Task: estimate the r²SCAN result for AgNi (space group #187).
Answer: V/N 13.9 Å^3/atom